First-principles data

Task: estimate the harmonic transition-state theory on r2SCAN+rVV10//rev-vdW-DF2 result for the reaction CH3CHC(O)CHCCHC* + O* → CH2CHC(O)CHCCHC* + OH* on Ru(0001) (remark: the same calculation in rev-vdW-DF2 missed its lab check on barriers).
Answer: log10 of the forward rate constant in s⁻¹ (200 °C, per site at unit coverages) -1.0, log10 of the forward rate constant in s⁻¹ (300 °C, per site at unit coverages) 1.4, log10 of the forward rate constant in s⁻¹ (400 °C, per site at unit coverages) 3.2 and log10 of the backward rate constant in s⁻¹ (300 °C, per site at unit coverages) 2.4

Task: estimate the harmonic transition-state theory on r2SCAN+rVV10//rev-vdW-DF2 result for the H2O + I → HI + OH reaction with all species adsorbed on Mo(111) (remark: the same calculation in rev-vdW-DF2 missed its lab check on barriers).
Answer: log10 of the forward rate constant in s⁻¹ (200 °C, per site at unit coverages) -4.5, log10 of the forward rate constant in s⁻¹ (300 °C, per site at unit coverages) -1.6, log10 of the forward rate constant in s⁻¹ (400 °C, per site at unit coverages) 0.4 and log10 of the backward rate constant in s⁻¹ (300 °C, per site at unit coverages) 10.8